DFT results

| Compound | Space group | System | Method | Remark | Result | lab value |
|---|---|---|---|---|---|---|
| ReZr₈ | C2/m, monoclinic | - | r²SCAN | - | V/N 22.2 Å3/atom | - |
| B₈Pt₃S₁₄ | P-3, trigonal | - | r²SCAN+rVV10 | - | V/N 16.6 Å3/atom | - |
| NO₅Sc₈ | P4/mmm, tetragonal | - | GGA-PBEsol | - | V/N 12.6 Å3/atom | - |
| ordered Mg₀.₅Cd₀.₅S | R3m, rhombohedral | - | r²SCAN with the gap of HSE06, with independent particles | - | max. principal optical refractive index extrapolated to zero photon energy 2.41; effective single-oscillator energy 6.2 eV | - |
| PtSe | P42/m | - | HSE | - | calculated energy band gap 0.98 eV | - |
| B₂BeO₄ | P-1, triclinic | - | Boltzmann equation in r²SCAN | - | Wigner coherence term as a fraction of the total lattice thermal conductivity at 300 K (r2SCAN, Boltzmann transport) 0.59 %; lattice thermal conductivity anisotropy ratio κ_max/κ_min at 300 K (BTE, r2SCAN) 1.74; minimum principal component of κ_ph(300 K) from the BTE at the r²SCAN level 61.33 W m⁻¹ K⁻¹; average frequency-normalised phonon linewidth at 300 K (Boltzmann transport, r2SCAN) 0.30 %; r2SCAN BTE lattice thermal conductivity at 300 K, averaged over x, y and z 82.34 W m⁻¹ K⁻¹ | - |
| As₈Se₃Si₆ | P3m1, trigonal | - | r²SCAN+D4 | - | V/N 24.2 Å3/atom | - |
| GaLiO₂ | Cm, monoclinic | - | a calculation of effective masses (r²SCAN on HSE06's structure, without spin-orbit coupling) | - | abs(E_c↑ − E_c↓) 0.00 eV; energy separation to the next conduction band at the CBM 0.79 eV; minimum energy spacing between the highest and second-highest valence bands near the band edge 0.66 eV; hole effective mass in the lightest direction 0.94 m0; energy separation between the VBM and the opposite-spin valence band edge 0.00 eV; separation ΔE between the top valence band and the next lower band at the hole band edge 0.79 eV | - |
| C₄Cr₅N | Amm2, orthorhombic | - | r²SCAN | - | calculated density 6.60 g/cc; signed distance to the hull of all other phases (positive above) 97 meV/atom; atomisation energy per atom 5.35 eV atom⁻¹; electronic density of states at the Fermi level N(E_F) 0.24 per eV per atom | - |
| Si₂Te₃ | R3, rhombohedral | - | HSE | - | enthalpy of formation -0.14 eV atom⁻¹ | Si2Te3 (P-31c): formation enthalpy = -18.3 kcal/mol (mass spectrometry of vapour) |
| In4GaN5 | I-4 | (121) surface | r²SCAN | may be polar | E_surf 2.23 J/m² | - |
| K₄Pd₂PoSSe₂ | Cm, monoclinic | - | vdW-DF-cx | - | calculated density 4.60 g/cc; signed distance to the hull of all other phases (positive above) 30 meV/atom | - |